Pt2Ag5 (C2/m) by EAM (force field) → V/N 15.9 Å³/atom
orthorhombic Ba2Si3 (Cmcm) by DFT (LDA) → electronic DOS in a window of about ±0.4 eV centered on the Fermi energy 0.494 states/eV per atom
tetragonal Ni2Ta3 (110) (I4/mmm), film thickness 6.7 Å by EAM (force field) → surface energy 1.94 J/m2
W4Sn2TeS7Se4 (P1), far pair by SOGGA11 (remark: doubtful: it includes the strain energy of another functional's geometry) → energy of the pair relative to the two isolated defects 0.143 eV
Rh2NiSn (Fm-3m), (110) surface, 6.5 Å film by optPBE-vdW → electronic DOS in a window of about ±0.2 eV centered on the Fermi energy 1.078 states/eV per atom, spin polarization near the Fermi level -48.52 %, largest on-site spin moment 0.763 μ_B
Zn7S3Se4 (R3m), Bi substituting for Se (site 2 of 4), 1 in 12 by DFT-PBEsol (remark: doubtful: the moment doesn't fit the electron count, so bands are partly filled on this k-mesh) → computed largest eigenvalue gap in the neighborhood of the Fermi level 0.321 eV, computed highest occupied to lowest unoccupied eigenvalue gap 0.000 eV
tetragonal ordered NiGa0.8Al0.2 (101) (P4/mmm), film thickness 8.5 Å by DFT (LDA) → computed band gap 0.00 eV
trigonal Ti2CF2 (P-3m1) by rVV10 → computed band gap 0.00 eV
Mg5IrPd4 (P4/mmm) by DFT (LDA) → electronic DOS in a window of about ±0.2 eV centered on the Fermi energy 0.296 states/eV per atom
SrCaGaSi (Amm2), Ta substituting for Ca, 1 in 7 by DFT-r2SCAN → unit cell dimension a 4.121 angstrom, b 4.474 angstrom, lattice constant c 11.54 angstrom, average distance from the dopant site to its 7 nearest neighbors 2.896 angstrom, atomic volume change ΔΩ/Ω0 -2.549 %
rhombohedral ZnO (R3m), neutral Zn vacancy (site 1 of 4), 32-atom cell, O-rich growth conditions by MS1 (remark: doubtful: it includes the strain energy of another functional's geometry) → ΔEf 2.31 eV
TaIr5Al4 (P4/mmm), neutral Ta-on-Al antisite (site 1 of 2), 40-atom cell, from the pure elements by PET-MAD-S 1.6 (machine-learned potential) → ΔEf 1.31 eV
Pd2Ti, (001) slab, thickness ≈ 9 Å, Au substituted for the outermost Pd by DFT-HSE06 → E_vac − EF 5.20 eV
tungstenite (WS2) (P6_3/mmc), W-site Ru, 1 in every 8 substituted by vdW-DF-C09 (remark: doubtful: the moment doesn't fit the electron count, so bands are partly filled on this k-mesh) → total magnetic moment per cell 0.859 μ_B, largest on-site spin moment 0.406 μ_B
monoclinic In3Se2S2 (C2/m) by DFT-HSE06 → computed band gap 0.00 eV
WTa4C5, (100) slab, t_film ≈ 14 Å, surface ∥ parent {211}_cubic, outermost Ta → Hf by DFT-r2SCAN → electronic DOS in a window of about ±0.2 eV centered on the Fermi energy 0.325 states/eV per atom
V2CS2 (R-3m) by rVV10 → electronic DOS in a window of about ±0.4 eV centered on the Fermi energy 0.408 states/eV per atom
Hf6Zn7 (R-3m), (10-11) surface, 13.3 Å film by vdW-DF3-opt2 → electronic DOS in a window of about ±0.2 eV centered on the Fermi energy 0.965 states/eV per atom
monoclinic ordered Hf0.4Zr0.4Ti0.2Se2 (Cm), 2D slab, 1L by r2SCAN+D3(BJ) → computed direct band gap 0.465 eV
orthorhombic Co2FeScSb2 (Pmn2_1), Co-site Rh (next to 1 Fe, 4 Sb and 3 Sc), 1 in every 8 substituted by r2SCAN+rVV10 (remark: doubtful: it includes the strain energy of another functional's geometry) → substitutional energy -0.90 eV
TlCaI3, Tl-site Hg in a sheet, 1 in every 6 substituted by DFT (LDA) (remark: doubtful) → ionization energy 4.99 eV
cubic AgS2 (Pa-3) by DFT-HSE06 → computed band gap 0.00 eV
Ti3GaN (P4/mbm), (101) surface, 13.5 Å film by DFT-PBEsol → electronic DOS in a window of about ±0.2 eV centered on the Fermi energy 0.875 states/eV per atom
rhombohedral Y2CI2 (R-3m), neutral C vacancy, 35-atom simulation cell by HSE06+D3(BJ) (remark: doubtful) → total magnetic moment per cell 0.500 μ_B, largest on-site spin moment 0.020 μ_B
monoclinic Zn2Ag3F8 (110) (C2/m), film thickness 11.1 Å by DFT-PBEsol → surface energy 0.23 J/m2
tetragonal Rh2Ru (001) (I4/mmm), film thickness 22.7 Å by r2SCAN+SOC → E_vac − EF 4.80 eV
tetragonal VBaO2H (P4/mmm) by PBEsol+DMFT → largest long-lived d-shell local moment in the paramagnetic state 1.924 μ_B, largest unscreened (instantaneous) d-shell local moment 2.215 μ_B
orthorhombic NiSrGe2 (Cmmm) by WC → electronic DOS in a window of about ±0.2 eV centered on the Fermi energy 0.508 states/eV per atom
monoclinic AlGa6BAs8 (Pm), neutral B-on-As antisite defect (site 7 of 8), 32-atom simulation cell, with respect to the elemental phases by DFT-r2SCAN (remark: doubtful) → ΔEf 2.89 eV
SnSe, 2D slab by SG4 → EA 3.40 eV
tetragonal AlCu3Ca2Ge4 (P-4m2), Ge-site Ga (site 2 of 3), with 25% gallium by DFT-HSE06 → electronic DOS in a window of about ±0.4 eV centered on the Fermi energy 0.241 states/eV per atom
tetragonal PdNb2 (100) (I4/mcm), film thickness 9.5 Å by BEEF-vdW → E_vac − EF 4.34 eV